Computed values

rev-vdW-DF2 gives the cleavage reaction N2H4(a) → 2 NH2(a) on the NH-covered Mo(110) facet (7.1 NH per square nanometre) (lateral cell area: 1.12 nm²) (remark: this method missed its lab check on clean surfaces' barriers; the layer has a lower arrangement that the search missed; the search may have missed a lower arrangement of the layer; any barrier to entering the layer is left out) an energy of the activated complex relative to the reactant in the gas phase of -0.77 eV.